First-principles data

P4S4 in P21/c, start: r²SCAN by GW (G0W0@r2SCAN) => calculated band-gap energy 3.20 eV
Co(H2PO2)Cl·H2O in Pbca by r²SCAN => B_0 21 GPa
Al10Ge2O19 in P1 by r²SCAN => V/N 11.4 Å^3/atom
Cu2MoO4 in Fddd by r2SCANh => V/N 14.7 Å^3/atom
Ba3Hf2O7 in I4/mmm by r2SCAN+rVV10 => V/N 15.7 Å^3/atom
BaCa2MgSi2O8 in P-3 by HSE => calculated band-gap energy 6.94 eV
BiIn3Te2 in I4/mmm, (110) surface by RPBE (remark: relaxed again to a volume 9% larger than its try's) => RPBE-calculated adsorption energy E_ads for CO -0.02 eV, RPBE-calculated adsorption energy E_ads for COOH 0.06 eV, E_ads(CO) − E_ads(COOH) (RPBE) -0.08 eV
Kurrol's salt (NaPO3) in P21/c by r2SCAN+rVV10 => B_0 44 GPa